Computed values

Q: What does PBEsol ΔSCF on r2SCAN+rVV10 geometries give for a surface Ir atom (bonded to 9 Ir, and to C and Si of the adsorbate; 0.4 Å above the adsorbate-free surface's top heavy atom; one of 2 alike) beside reacted SiMe3(NHSiMe3) (split into C4H13NSi2 (on Ir) and 2 × CH3 (on Ir)) on bare Ir(111) (coverage 0.98 per nm²) (remark: its lab check passed, but had no case like this; other products may be lower)?
A: The BE(Ir 4f7/2) relative to the Fermi edge with single-line experimental calibration is 60.64 eV and the Ir 4f7/2 binding energy shift relative to the substrate peak is -0.16 eV.